Calculated properties

Q: What does DFT-PBEsol give for Sr2RhPt3Si4 [P-4m2]?
A: The a is 4.182 Å and the c lattice constant is 10.10 Å.

Task: estimate the DFT-PBEsol result for Ti3MoN2 [C2/m].
Answer: min. optical phonon freq. at Γ (imag. as negative) 102.8 cm^-1

Q: What does hybrid DFT (HSE06) give for RaMnSbF (100) [P4/nmm] (4.5 Å film) (remark: not the ground state)?
A: The work function φ is 3.23 eV.

Task: estimate the WC result for the (010) surface of La6NSe3S2 [C2/m] (6.1 Å film).
Answer: work function φ 2.56 eV

Task: estimate the DFT-PBEsol result for a (100) film of Nb8V2Mo (about 8 Å thick (on the ordered crystal's own axes), with Ti for the outermost V).
Answer: density of electronic states g(E) within roughly 0.2 eV on either side of the Fermi level 1.320 states/eV per atom

Task: estimate the DFT (r2SCAN) result for a neutral oxygen vacancy in Ti6NO [P-31c] (64-atom cell).
Answer: density of electronic states g(E) within roughly 0.4 eV on either side of the Fermi level 0.627 states/eV per atom

Q: What does DFT (r2SCAN) give for LaAg3Al2 [P6/mmm]?
A: The density of electronic states g(E) within roughly 0.4 eV on either side of the Fermi level is 0.526 states/eV per atom.

Task: estimate the hybrid DFT (HSE06) result for SrNiGe2 (100) [Cmmm] (4.1 Å film).
Answer: calculated band gap Eg 0.00 eV

Task: estimate the DFT-PBEsol result for the (11-20) surface of AuCuGa2O4 [P-6m2] (7.5 Å film) (remark: doubtful: the gap is so narrow that the bands may be crossed or inverted).
Answer: calculated smallest direct gap 0.183 eV

Q: What does PET-OMAD-S (machine-learned potential) give for a neutral gold vacancy (10-fold site) in Au7AgGa2Sb2 [I4/mmm] (24-atom cell, from the pure elements)?
A: The defect formation energy is 0.83 eV.

Q: What does DFT (r2SCAN) give for BaCa5As6 [Amm2]?
A: The formation energy is -1.25 eV atom⁻¹.

Q: What does SevenNet-0 (machine-learned potential) give for a nickel atom occupying a ruthenium lattice site in Ca2La2Ru [P2/m] (1 in 6)?
A: The energy of substitution is 0.35 eV.

Q: What does DFT (r2SCAN) give for MgZrPd [P31m]?
A: The density of electronic states g(E) within roughly 0.4 eV on either side of the Fermi level is 0.795 states/eV per atom.

Task: estimate the hybrid DFT (HSE06) result for a rhodium atom occupying a phosphorus lattice site (site 1 of 5) in BeP2 [C2/c] (1 in 16).
Answer: energy of substitution 1.14 eV

Task: estimate the hybrid DFT (HSE06) result for La3Rh2In3 [P-62m].
Answer: B0 70 GPa

Task: estimate the DFT-PBEsol result for MgFe3C [Pm-3m].
Answer: a 3.771 Å

Task: estimate the PET-OMat-S (machine-learned potential) result for Ca2MgAsSb [Cmc21].
Answer: min. optical phonon freq. at Γ (imag. as negative) 62.26 cm^-1

Task: estimate the HSE12s result for K2Se5 (110) [C2/m] (12.3 Å film).
Answer: electron affinity (EA) 1.88 eV

Task: estimate the DFT-PBEsol result for V5Mn6Si [Cmmm].
Answer: longitudinal wave velocity of the polycrystalline aggregate 7.562 km/s, polycrystalline shear wave velocity 4.110 km/s and Debye temperature (elastic) 608.8 K

Task: estimate the DFT-PBEsol result for a neutral vanadium vacancy in Nb4VC2N3 [Amm2] (50-atom cell).
Answer: density of electronic states g(E) within roughly 0.4 eV on either side of the Fermi level 0.458 states/eV per atom

Task: estimate the DFT-PBEsol result for Co substituting for Mg in Mg3N2 [Ia-3] (1 in 24).
Answer: energy of substitution 2.88 eV

Task: estimate the DFT (r2SCAN) result for P substituting for As in a sheet of Ni5AsTe2 (1 in 4).
Answer: calculated E_gap (HOMO-LUMO) 0.000 eV

Task: estimate the r2SCAN+SOC result for Zr5MoRh4 (110) [P4/mmm] (9.3 Å film).
Answer: surface energy γ 1.74 J/m²

Q: What does DFT (r2SCAN) give for V8Au [I4/mmm]?
A: The a is 8.923 Å, the c lattice constant is 3.086 Å, the density is 8.170 g/cm3, the avg. NN distance rNN is 2.538 Å and the shortest nearest-neighbor distance is 2.452 Å.

Q: What does N12 give for a nitrogen atom occupying an oxygen lattice site (3-fold site) in SrTi2Nb2O6 [Cmmm] (1 in 18) (remark: doubtful: it includes the strain energy of another functional's geometry)?
A: The energy of substitution is 3.32 eV.

Task: estimate the hybrid DFT (HSE06) result for ScZr2Rh4Zn [R-3m].
Answer: calculated band gap Eg 0.00 eV

Task: estimate the r2SCAN+D3(BJ)-ATM result for the neutral oxygen interstitial in Ga3N2P [R3] (24-atom cell, from the pure elements).
Answer: defect formation energy -0.62 eV

Task: estimate the DFT (r2SCAN) result for the (110) surface of W3MoCr2 [P4/mmm] (4.3 Å film).
Answer: surface energy γ 3.24 J/m²

Q: What does DFT (r2SCAN) give for SnPt11Al4 [P4/mmm] (middle pair)?
A: The a is 7.909 Å, the c lattice constant is 7.716 Å and the minimum Sn–Sn separation is 3.858 Å.

Task: estimate the DFT-PBEsol result for a gold atom occupying a silver lattice site (site 1 of 5) in Ag12AlSn3 [P4/mmm] (8.33% Au) (remark: doubtful).
Answer: density of electronic states g(E) within roughly 0.4 eV on either side of the Fermi level 0.273 states/eV per atom

Q: What does LAK give for Ba2Mg6Ge3 [P-62m]?
A: The atomic volume is 26.8 Å³ per atom.

Q: What does hybrid DFT (HSE06) give for the (100) surface of RbNaS [P4/nmm] (7.0 Å film)?
A: The avg. NN distance rNN is 2.871 Å, the film thickness (nucleus to nucleus) is 5.156 Å and the shortest nearest-neighbor distance is 2.613 Å.